{"formula": "TiTaRuCo", "sg": "Pmmm", "case": "Fe substituting for Co, 1 in 8", "xc": "SevenNet-0 (machine-learned potential)", "substitution energy [eV]": -0.28}
{"formula": "In8Te3Se3S2", "sg": "Pm, monoclinic", "case": "point defect Ga_In (site 7 of 8), 1/16 substitution", "xc": "MACE-MPA-0 (machine-learned potential)", "remark": "doubtful: it includes the strain energy of another functional's geometry", "substitution energy [eV]": 0.00}
{"formula": "In3AlSb4", "sg": "Cm", "case": "Sn substituting for Sb (site 7 of 8), 1 in 16", "xc": "HSE06 hybrid DFT", "substitution energy [eV]": 1.12}
{"formula": "InGaZnO4", "sg": "R3m", "case": "Nb substituting for Zn, 1 in 4", "xc": "PET-OMat-S (machine-learned potential)", "substitution energy [eV]": 0.56}
{"formula": "defect chalcopyrite HgAl2S4", "case": "point defect Ge_Al (site 2 of 2), 1/16 substitution", "xc": "HSE06 hybrid DFT", "remark": "doubtful: it includes the strain energy of another functional's geometry", "substitution energy [eV]": 3.46}
{"formula": "CaZrP2 (calcium zirconium phosphide)", "sg": "R-3m, rhombohedral", "case": "point defect Sc_Zr, 1/7 substitution", "xc": "r2SCAN meta-GGA", "substitution energy [eV]": 0.33}
{"formula": "SrV2O5 (strontium vanadium oxide)", "sg": "Pmmn, orthorhombic", "case": "point defect Cr_V, 1/8 substitution", "xc": "r2SCAN+rVV10", "substitution energy [eV]": 1.94}
{"formula": "SrIn2P2 (strontium indium phosphide)", "sg": "R-3m, rhombohedral", "case": "point defect As_P, 1/14 substitution", "xc": "HSE06 hybrid DFT", "remark": "doubtful: it includes the strain energy of another functional's geometry", "substitution energy [eV]": -0.04}
{"formula": "Nb5Se4 (niobium selenide)", "sg": "I4/m, tetragonal", "case": "point defect Ru_Nb (7-fold site), 1/15 substitution", "xc": "PET-OMat-S (machine-learned potential)", "substitution energy [eV]": 1.47}
{"formula": "Ir2Si (iridium silicide)", "sg": "Pnma, orthorhombic", "case": "point defect Sb_Ir (site 1 of 2), 1/16 substitution", "xc": "PET-OMAD-S (machine-learned potential)", "substitution energy [eV]": 2.06}
{"formula": "tetragonal caesium superoxide", "case": "point defect Rb_Cs, 1/8 substitution", "xc": "MACE-MPA-0 (machine-learned potential)", "substitution energy [eV]": 0.07}
{"formula": "Mg-In compound MgIn8", "sg": "I4/mmm, tetragonal", "case": "point defect Sn_Mg, 1/4 substitution", "xc": "HSE06 hybrid DFT", "remark": "doubtful: it includes the strain energy of another functional's geometry", "substitution energy [eV]": 0.20}
{"formula": "La2Ir2O7", "sg": "Fd-3m", "case": "N substituting for O (next to 4 La), 1 in 28", "xc": "r2SCAN meta-GGA", "substitution energy [eV]": 4.86}
{"formula": "ordered Hf0.5Ti4.5Ge3", "sg": "P312, trigonal", "case": "point defect C_Ge, 1/12 substitution", "xc": "r2SCAN+SOC", "remark": "doubtful: it includes the strain energy of another functional's geometry", "substitution energy [eV]": 1.96}
{"formula": "Pb3SnS4 (lead tin sulfide)", "sg": "Pmn21, orthorhombic", "case": "point defect Se_S (site 2 of 3), 1/16 substitution", "xc": "SCAN", "remark": "doubtful: it includes the strain energy of another functional's geometry", "substitution energy [eV]": 0.11}
{"formula": "Ti-W compound TiW2", "sg": "Fd-3m, cubic", "case": "point defect Hf_Ti, 1/8 substitution", "xc": "MACE-MPA-0 (machine-learned potential)", "substitution energy [eV]": -0.74}
{"formula": "niobium(IV) selenide", "sg": "P-6m2, hexagonal", "case": "point defect La_Nb (site 1 of 3), 1/12 substitution", "xc": "rVV10", "substitution energy [eV]": 0.09}
{"formula": "SnSb2Te4", "sg": "R-3m, rhombohedral", "case": "point defect Ga_Sn, 1/4 substitution", "xc": "HSE06 hybrid DFT", "remark": "doubtful: it includes the strain energy of another functional's geometry", "substitution energy [eV]": 0.34}
{"formula": "ordered WGe0.5Si1.5", "sg": "P21/m, monoclinic", "case": "point defect Sb_Ge, 1/4 substitution", "xc": "rMS-RPBEl", "remark": "doubtful: it includes the strain energy of another functional's geometry", "substitution energy [eV]": 1.78}
{"formula": "Co3Se4O10Cl2", "sg": "C2/m, monoclinic", "case": "point defect In_Co (site 1 of 2), 1/6 substitution", "xc": "DFT (PBEsol)", "substitution energy [eV]": -1.50}
{"formula": "Sr2Ir2InSi", "sg": "P4mm", "case": "Hf substituting for Sr (9-fold site), 1 in 8", "xc": "BEEF-vdW", "substitution energy [eV]": 0.63}
{"formula": "gamma titanium monoaluminide", "case": "point defect Mn_Al, 1/16 substitution", "xc": "TM", "remark": "doubtful: it includes the strain energy of another functional's geometry", "substitution energy [eV]": 0.75}
{"formula": "sulfuric anhydride", "sg": "P21/c, monoclinic", "case": "point defect Se_O (site 2 of 3), 1/24 substitution", "xc": "HSE06+D3(BJ)", "substitution energy [eV]": 3.24}
{"formula": "Au3Ag12Cu", "sg": "P4/mmm", "case": "Pd substituting for Au (site 1 of 2), 1 in 6", "xc": "DFT (PBEsol)", "substitution energy [eV]": -0.03}
{"formula": "SrH4O2Cl2", "sg": "C2/c, monoclinic", "case": "point defect S_Cl, 1/8 substitution", "xc": "PET-OMat-S+D3(BJ) (machine-learned potential)", "substitution energy [eV]": 3.18}
{"formula": "La3CrAlS7 (lanthanum chromium aluminum sulfide)", "sg": "P63, hexagonal", "case": "point defect Cl_S (site 1 of 3), 1/14 substitution", "xc": "N12", "remark": "doubtful: it includes the strain energy of another functional's geometry", "substitution energy [eV]": 0.46}
{"formula": "ordered PtS1.5Se0.5", "case": "point defect P_S (site 3 of 3) in a sheet, 1/18 substitution", "xc": "PET-OMat-S (machine-learned potential)", "substitution energy [eV]": 0.69}
{"formula": "Ti4VAl2C3 (titanium vanadium aluminum carbide)", "sg": "R3m, rhombohedral", "case": "point defect N_C (site 2 of 3), 1/12 substitution", "xc": "DFT (PBEsol)", "substitution energy [eV]": -2.37}
{"formula": "Cd3ZnS3Te", "sg": "R3m", "case": "Se substituting for Te, 1 in 4", "xc": "r2SCAN+D4", "remark": "doubtful: it includes the strain energy of another functional's geometry", "substitution energy [eV]": -0.67}
{"formula": "GeBiTe3", "sg": "P-31m", "case": "Pb substituting for Bi, 1 in 6", "xc": "r2SCAN+D3(BJ)", "remark": "doubtful", "substitution energy [eV]": -0.03}
{"formula": "In7NP6", "sg": "Cm", "case": "Sn substituting for P (site 3 of 3), 1 in 12", "xc": "DFT (PBEsol)", "substitution energy [eV]": 1.54}
{"formula": "Ba2RuInO6", "sg": "Fm-3m", "case": "Cl substituting for O, 1 in 18", "xc": "WC", "remark": "not the ground state; doubtful: it includes the strain energy of another functional's geometry", "substitution energy [eV]": 2.09}